First-principles data

## yttrium oxide (R-3c), point defect H$_{\mathrm{i}}^{0}$, supercell of 30 atoms
DFT-r2SCAN results
calculated widest gap near the Fermi level: 2.119 eV
calculated gap between filled and empty levels: 2.036 eV
lab value: undoped Y2O3 (cubic, Ia-3): band gap 5.6 eV